HoCdMnScO6 in P21/c; r2SCAN+U (remark: 4f moments left out); magnetic moment per atom: 0.00 μB/atom
orthorhombic B1 Ga1 Mn1 in Pmmn; DFT (r2SCAN) (remark: the magnetic order is undecided); magnetic moment per atom: 0.72 μB/atom